First-principles data

Compound	Space group	Theory	EFG tensor eigenvalue Vzz for Rb [×10²¹ V/m²]	EFG asymmetry parameter η at the Rb site	Magnitude of e²qQ/h at the Rb site [MHz]	Rb NQR frequency ν_NQR (highest line) [MHz]	EFG tensor eigenvalue Vzz for Ti [×10²¹ V/m²]	EFG asymmetry parameter η at the Ti site
Rb2TiF8 (rubidium titanium fluoride)	C2/m, #12	r²SCAN	-3.44	0.99	11.1	6.41	1.69	0.16